Calculations on ScRbSe2 (space group #166) with PBEsol on HSE06 bands with spin–orbit coupling yield an electron mobility at 300 K (mean over directions) of 26.36 cm²/(V s), an electron mobility at 300 K (in the basal plane) of 29.70 cm²/(V s), an electron mobility at 300 K (along c) of 19.67 cm²/(V s), a hole mobility at 300 K (mean over directions) of 39.06 cm²/(V s), a hole mobility at 300 K (in the basal plane) of 54.41 cm²/(V s) and a hole mobility at 300 K (along c) of 8.366 cm²/(V s). Calculations on Ca3GeF2 (space group #63) with LDA yield a hole mass (harmonic mean over directions) of 0.336 m_e.